Simulation summary

[r2SCAN+rVV10] CuAlSnSe4 [I-4, tetragonal], (103)-oriented surface (remark: may be polar): surface energy = 0.7 J/m2
[DFT-r2SCAN] LiBaN [Pnma, orthorhombic], (301)-oriented surface (remark: may be polar): surface energy = 0.5 J/m2
[DFT-r2SCAN] Nb3B3C [Cmcm], (101) surface: surface energy = 2.4 J/m2
[DFT-r2SCAN] LaAu4In2 [I4/mmm, tetragonal], (112)-oriented surface: surface energy = 0.7 J/m2
[DFT-r2SCAN] CaNi5B2 [Immm, orthorhombic], (103)-oriented surface, non-spin-polarized: surface energy = 1.8 J/m2
[DFT-r2SCAN] luzonite Ga3AlAs4 [P-43m], (100) surface: surface energy = 1.0 J/m2
[r2SCAN+rVV10] CuHgTe2 [I-42d, tetragonal], (114)-oriented surface: surface energy = 0.4 J/m2
[DFT-r2SCAN] Zr3GeN2 [P63/mmc, hexagonal], (20-21)-oriented surface: surface energy = 1.7 J/m2
[DFT-r2SCAN] SiPN3 [P21, monoclinic], (100)-oriented surface: surface energy = 1.7 J/m2
[DFT-r2SCAN] EuPd2Al3 [P6/mmm, hexagonal], (10-10)-oriented surface: surface energy = 1.3 J/m2
[r2SCAN+rVV10] Sc3SbS [C2/c, monoclinic], (010)-oriented surface: surface energy = 1.1 J/m2
[r2SCAN+rVV10] PtSeS [P3m1], (11-20) surface: surface energy = 1.4 J/m2
[DFT-r2SCAN] B2 LuCd, (211)-oriented surface: surface energy = 1.2 J/m2
[r2SCAN+rVV10] HgXe7I8F56 [C2/m, monoclinic], (130)-oriented surface: surface energy = 0.2 J/m2
[DFT-r2SCAN] MnFeAl2 [Pmmm], (012) surface: surface energy = 1.8 J/m2
[DFT-r2SCAN] Sr24Hf6O35Te [P1, triclinic], (011)-oriented surface: surface energy = 0.8 J/m2
[DFT-r2SCAN] Zr4MnCu [I422, tetragonal], (110)-oriented surface: surface energy = 1.8 J/m2
[r2SCAN+rVV10] CNSOF5 [Pnma], (011) surface: surface energy = 0.1 J/m2
[DFT-r2SCAN] YMg10Ag2 [Fmmm, orthorhombic], (021)-oriented surface: surface energy = 0.9 J/m2
[DFT-r2SCAN] ordered MgTe0.0625S0.9375 [I-43m, cubic], (321)-oriented surface (remark: perhaps lowered by a distortion): surface energy = 0.9 J/m2
[DFT-r2SCAN] Ca2GeN2 [P42/mbc, tetragonal], (110)-oriented surface: surface energy = 0.8 J/m2
[DFT-r2SCAN] Mn3Ir [P63/mmc, hexagonal], (10-13)-oriented surface: surface energy = 1.9 J/m2
[DFT-r2SCAN] AgGaS2 [Pna21], (210) surface (remark: perhaps lowered by a distortion): surface energy = 0.5 J/m2
[DFT-PBEsol] NdIr2 [Fd-3m], (331) surface: surface energy = 2.1 J/m2
[DFT-r2SCAN] LiNiVO4 [P4322, tetragonal], (100)-oriented surface: surface energy = 1.0 J/m2
[DFT-r2SCAN] ordered Nb3In0.5Al0.5 [Pm-3, cubic], (111)-oriented surface: surface energy = 2.0 J/m2
[r2SCAN+rVV10] ordered Mg0.5Cd0.5SiP2 [I-4, tetragonal], (103)-oriented surface: surface energy = 1.1 J/m2
[r2SCAN+rVV10] HfCd7Sb16 [I222, orthorhombic], (231)-oriented surface: surface energy = 0.5 J/m2
[DFT-r2SCAN] LaScNiP2 [P63mc, hexagonal], (10-13)-oriented surface, non-spin-polarized: surface energy = 1.4 J/m2
[DFT-r2SCAN] luzonite-type In3GaAs4 [P-43m], (210) surface: surface energy = 0.8 J/m2
[DFT-r2SCAN] AuSn2P [R-3m], (10-14) surface: surface energy = 0.4 J/m2
[DFT-r2SCAN] famatinite In0.25Ga0.75As, (102)-oriented surface: surface energy = 0.7 J/m2